{"formula": "AuIn3As2Te2", "sg": "#115", "case": "at 6 GPa", "xc": "HSE06", "calculated energy gap [eV]": 0.24}